First-principles data

Task: estimate the HSE result for Ga vacancy point defect near the junction of GaN(0001) and Al0.5Ga0.5N lattice-coherent with it in the plane (6.2 Å into the GaN from interface 1 (Ga-face (0001) GaN against Al0.5Ga0.5N), site bonded to 4 N) (remark: one site in one model; this method missed its lab check).
Answer: ε_vert(-2→-3) − E_VBM(GaN) 2.92 eV, Franck-Condon shift in the final state of the -2 → -3 charge transition 0.69 eV, ε_vert(-3→-2) − E_VBM(GaN) 1.69 eV, Franck-Condon shift in the final state of the -3 → -2 charge transition 0.53 eV and mass-weighted distortion ΔQ (-2/-3) 1.8 amu^½ Å